DFT results

Compound	Symmetry	System	Theory	Remark	Surface energy [J/m2]
yttrium indium gallium nitride YInGaN3	#4	(100) facet, 10.6 Å thin film	r2SCAN+SOC	doubtful: it includes the strain energy of another functional's geometry	1.65